Calculated properties

Formula; Space group; Case; Functional; Remark; Result
Au₂Ag₃; R-3m; (0001) surface plane, 11.8 Å thick layer; HSE06; -; computed band gap 0.0 eV
Fr₂TlTaO₄; Imm2; -; HSE06; -; "computed width of the largest electronic gap close to E_F 4.792 eV; computed HOMO-LUMO gap 4.792 eV"
Ag₂ZnSnS₃Te; P1; Bi dopant on a Te site (BiTe), 1 of 5 replaced; LDA; doubtful: the moment doesn't fit the electron count, so bands are partly filled on this k-mesh; "M_tot per cell 0.749 μ_B; largest on-site spin moment 0.228 μ_B"
SrMgIn₂Al; I-4m2; neutral Sr on the In site (SrIn), pure-element reservoirs, 25-atom supercell; PET-OMat-S (machine-learned potential); -; E_f 2.1 eV
Be₂Zn₃Se₅; R3m; (11-20) surface plane, 3.8 Å thick layer; sX-LDA; -; computed smallest valence-to-conduction band gap at the same k-point 3.642 eV
TaCrGaC; P-6m2; -; PBEsol; -; "density of electronic states g(E) within roughly 0.4 eV on either side of the Fermi level 0.661 states/eV per atom; largest on-site spin moment 0.000 μ_B"
Tl₂MnBr₄Cl₂; I4/mmm; -; PBEsol; doubtful; hole effective mass (harmonic mean over directions) 0.938 m₀
Mo₂Ni; I4/mcm; (1 0 1) surface plane, 9.2 Å thick layer; PBEsol; -; density of electronic states g(E) within roughly 0.2 eV on either side of the Fermi level 1.217 states/eV per atom